DFT results

[DFT (r2SCAN)] monoclinic Cu2GeS3 [Cc]: electron effective mass m* = 0.13 m₀